Calculated properties

Compound; Space group; System; Functional; Result
KBrCl2; P63/mmc; on the lattice of RbBrCl2; r²SCAN; "⟨dNN⟩ 2.650 angstrom; mean bond length between the K site and its 6 nearest neighbours 3.323 angstrom"
YPtAu2; P4/mmm; -; optB86b-vdW; computed energy gap 0.00 eV